Simulation summary

compound	symmetry	case	functional	remark	result
wurtzite GaN	P63mc	Be on Ga's site next to F on N's site, charge +1, Cs symmetry, atom: the defect's F, with 3 Ga and 1 Be as neighbours	r²SCAN	-	Einstein frequency along the stiffest axis (all other atoms fixed) 277 1/cm; ν̃_E (intermediate-stiffness axis, all other atoms fixed) 264 1/cm; single-atom vibrational frequency in the softest direction with all other atoms frozen 222 1/cm
ordered Hf0.5Zr0.5O2	Pc, No. 7	Si–vacancy complex (Si_Hf–V_O), polar orthorhombic phase, Hf and Zr in alternate (001) planes, charge -1, at a 3-fold site of O, C1 symmetry, atom: the defect's Si, with 2 O as neighbours	PBEsol at r2SCAN's lattice	-	Einstein frequency along the stiffest axis (all other atoms fixed) 423 1/cm
hafnon (hafnium orthosilicate)	-	Si–Y complex (Si_Hf–Y_Hf), charge -2, C1 symmetry, atom: the defect's Si, with 3 O as neighbours	PBEsol at r2SCAN's lattice	-	Einstein frequency along the stiffest axis (all other atoms fixed) 434 1/cm
cubic diamond (carbon)	-	N–N complex (N_C–N_C), charge 0, D3d symmetry, atom: one of the defect's two N, with 3 C as neighbours	RPBE at r2SCAN's lattice	-	Einstein frequency along the stiffest axis (all other atoms fixed) 1003 1/cm
wurtzite aluminum nitride	-	Be–Ti complex (Be_Al–Ti_Al), charge +1, Cs symmetry, atom: the defect's Be, with 3 N as neighbours	r²SCAN	-	Einstein frequency along the stiffest axis (all other atoms fixed) 669 1/cm; ν̃_E (intermediate-stiffness axis, all other atoms fixed) 587 1/cm; single-atom vibrational frequency in the softest direction with all other atoms frozen 452 1/cm
2H-molybdenum(IV) sulfide	P63/mmc, No. 194	C–Se complex (C_S–Se_S), 2H polytype, at the measured lattice, charge 0, C3v symmetry, atom: the defect's C, with 3 Mo as neighbours	r²SCAN	-	Einstein frequency along the stiffest axis (all other atoms fixed) 611 1/cm; ν̃_E (intermediate-stiffness axis, all other atoms fixed) 604 1/cm; single-atom vibrational frequency in the softest direction with all other atoms frozen 553 1/cm
alpha-aluminium oxide	R-3c, No. 167	Ga–Si complex (Ga_Al–Si_Al), charge -1, C3 symmetry, atom: the defect's Si, with 6 O as neighbours	RPBE at r2SCAN's lattice	-	Einstein frequency along the stiffest axis (all other atoms fixed) 523 1/cm
4H-silicon carbide	P63mc, No. 186	P–Sc complex (P_Si–Sc_Si), 4H polytype, charge 0, C1 symmetry, atom: the defect's P, with 4 C as neighbours	r²SCAN	-	Einstein frequency along the stiffest axis (all other atoms fixed) 557 1/cm; ν̃_E (intermediate-stiffness axis, all other atoms fixed) 508 1/cm; single-atom vibrational frequency in the softest direction with all other atoms frozen 500 1/cm
β-gallia	-	N–Zn complex (N_O–Zn_Ga), charge +2, at a 4-fold site of Ga and a 3-fold site of O, C1 symmetry, atom: the defect's N, with 1 O and 1 Zn as neighbours	r²SCAN	-	Einstein frequency along the stiffest axis (all other atoms fixed) 984 1/cm; ν̃_E (intermediate-stiffness axis, all other atoms fixed) 383 1/cm; single-atom vibrational frequency in the softest direction with all other atoms frozen 252 1/cm
polar orthorhombic hafnium dioxide	Pca21, No. 29	Al–N complex (Al_Hf–N_O), charge +3, at a 3-fold site of O, C1 symmetry, atom: the defect's N, with 2 O and 1 Al as neighbours	r²SCAN	-	Einstein frequency along the stiffest axis (all other atoms fixed) 941 1/cm; ν̃_E (intermediate-stiffness axis, all other atoms fixed) 754 1/cm; single-atom vibrational frequency in the softest direction with all other atoms frozen 419 1/cm
hexagonal La2O3	P-3m1	Si on La's site next to interstitial H, charge -2, C1 symmetry, atom: the defect's Si, with 3 O and 1 La as neighbours	r²SCAN	the structure may be metastable in r2SCAN	Einstein frequency along the stiffest axis (all other atoms fixed) 494 1/cm; ν̃_E (intermediate-stiffness axis, all other atoms fixed) 468 1/cm; single-atom vibrational frequency in the softest direction with all other atoms frozen 359 1/cm
wurtzite zinc(II) oxide	P63mc, No. 186	N–Na complex (N_O–Na_Zn), charge +4, C1 symmetry, atom: the defect's N, with 2 O, 1 Zn and 1 Na as neighbours	r²SCAN	further local modes may be missing	Einstein frequency along the stiffest axis (all other atoms fixed) 1068 1/cm; ν̃_E (intermediate-stiffness axis, all other atoms fixed) 1009 1/cm; single-atom vibrational frequency in the softest direction with all other atoms frozen 301 1/cm